Calculated properties

Compound	Symmetry	Theory	Result
CsRbPtCd	F$\bar{4}$3m	r2SCAN meta-GGA	mean atomic volume 35.9 A^3/atom
Hf$_2$CuZn	Fm$\bar{3}$m	r2SCAN meta-GGA	formation energy from the elements -0.14 eV atom⁻¹